DFT results

Calculations on Pb2CeF8 in C2/m, no. 12 with r2SCAN+rVV10 yield an average electron effective mass of 19.00 m_0.

With r²SCAN, we obtain for Sr2Pt4CuSb3 in P-4m2 a formation enthalpy of -0.79 eV atom⁻¹.

Calculations on La2Au4Ge3Bi in P-4m2, no. 115 with r²SCAN yield a mean atomic volume of 22.6 A^3/atom.

Calculations on Ti2Ta4W3 in P-3m1, no. 164 with r²SCAN yield an elastic stiffness C11 of 306 GPa, an elastic stiffness C12 of 172 GPa, an elastic stiffness C13 of 169 GPa, an elastic stiffness C33 of 272 GPa, an elastic stiffness C44 of 72.1 GPa and an elastic stiffness C14 of -2.0 GPa.

Calculations on Y2NbRh5Zn2 in P4/mbm, no. 127 with r²SCAN yield an electron occupation of the 3d subshell per zinc atom of 9.9 and a mean energy of the filled zinc 3d states measured from the Fermi level of -7.35 eV.

With r²SCAN, we obtain for Ca2Pt3AlGe4 in P-4m2, no. 115 a ρλ figure of merit along the worst transport axis of 21.7 ×10⁻¹⁶ Ω m².

Calculations on Ta4W3Ir in Pmmm, no. 47 with r²SCAN yield an electron occupation of the 5d subshell per tantalum atom of 3.9, a mean energy of the filled tantalum 5d states measured from the Fermi level of -2.72 eV, an electron occupation of the 5d subshell per tungsten atom of 5.0, a mean energy of the filled tungsten 5d states measured from the Fermi level of -2.32 eV, an electron occupation of the 5d subshell per iridium atom of 7.8 and a mean energy of the filled iridium 5d states measured from the Fermi level of -3.95 eV.

With r2SCAN+rVV10 shifted to the HSE06 gap, we obtain for KTl2AuO2 in Pnnm, no. 58 a n(0) of 2.49, a high-frequency relative permittivity of 6.22, a refractive index n (λ = 589 nm) of 2.76, a zero-frequency electronic birefringence Δn(0) of 0.129, a birefringence at 589 nm of 0.320 and a direct absorption edge (α = 1 μm⁻¹) of 1.36 eV.